First-principles data

HSE06 predicts that SrZn2InSi (C2) has a calculated band gap of 0.00 eV. HSE06 predicts that CrAl2ScN (No. 123) (remark: doubtful: it relaxed to a cell whose proportions differ from the given one's by over 8%) has a calculated band gap of 0.00 eV. PBEsol gives Ba6Cu2AuBi3 (Immm) (remark: doubtful: the gap is so narrow that the bands may be crossed or inverted) a calculated band gap of 0.14 eV. HSE06 gives Rb4H4TeSSe2 (No. 8) (on the lattice of Cs4H4TeSSe2) a calculated band gap of 3.37 eV.